Simulation summary

mBJ gives a neutral Ta vacancy in TaNb2N3 (space group R32) (under -1% of biaxial strain in the (0001) plane, 24-atom cell) (remark: doubtful: the moment doesn't fit the electron count, so bands are partly filled on this k-mesh) a total spin magnetic moment of the cell of 1.148 μB and a maximum spin magnetic moment on a single atom of 0.160 μB.

GGA-PBE predicts that a (0 1 0)-oriented HfTa$_2$NbO$_8$ surface (space group Imm2, orthorhombic) (film thickness 10.5 Å) has a calculated energy band gap of 0.0 eV.